{"formula": "SiO2 on (111) silicon", "case": "O atom (bonded to 2 Si at 1.62 to 1.65 Å with an angle of 137°; 3.8 Å from the defect's centre; 0.5 Å into the amorphous SiO2 from the interface) at a Si dangling bond (backed by three Si, a centre of the Pb family) (charge +1; 1.5 Å into the Si from the interface) in a stack", "xc": "r2SCAN ΔSCF on HSE06 geometries", "remark": "atoms' shifts narrowly missed their lab check; one small model of the interface; a final state kept from drawing electrons into an empty level", "core-level O 1s binding-energy shift (relative to the same atom without the defect) [eV]": 0.30}
{"formula": "clean (010)-oriented NiSi surface (Pnma convention, b shorter than a and c)", "case": "O atom (bonded to C and Ti) of intact adsorbed Ti(OMe)4, at a coverage of 0.89/nm²", "xc": "RPBE ΔSCF on r2SCAN+rVV10 geometries", "remark": "not checked against measurements; the thin slab distorts; the surface is metastable, as it has a lower form; partly dissociated, with a bond stretched by over 18%", "core-level O 1s binding-energy shift (relative to O bonded to C and Ti in gaseous Ti(OMe)4, after adding the adsorbate-free surface's work function) [eV]": -0.39}
{"formula": "amorphous Ga2O3 (a-Ga2O3)", "case": "O atom (of a hydroxyl; neighbours Ga at 1.83 Å (which has 4 O), Ga at 1.94 Å (4 O); H at 1.006 Å; 1.01 Å from the defect) at interstitial H (charge +1; as a hydroxyl; nearest metals Ga at 2.3 Å, Ga at 2.4 Å, Ga at 2.4 Å, Ga at 2.5 Å and Ga at 2.9 Å)", "xc": "r2SCAN ΔSCF", "remark": "a learned potential made the glass; without the cell's charged background, about 0.2 eV higher per unit of positive charge", "core-level O 1s binding-energy shift (relative to its element's mean in the defect-free film) [eV]": 1.14}
{"formula": "monoclinic hafnia", "sg": "P21/c, monoclinic", "case": "W_Hf-Y_Hf, charge +1, atom: O with 1 W at 1.86 Å, 1 Hf at 2.20 Å and 1 Y at 2.37 Å, 1.9 Å from the defect", "xc": "r2SCAN ΔSCF", "remark": "such values missed their lab check", "core-level O 1s binding-energy shift (relative to the same site in the perfect crystal) [eV]": 0.83, "core-level O 1s binding-energy shift (relative to the mean over O's sites in the perfect crystal) [eV]": 0.59, "initial-state part of the O 1s shift (relative to the same site in the perfect crystal) [eV]": 1.25, "final-state (screening) part of the O 1s shift (relative to the same site in the perfect crystal) [eV]": -0.42}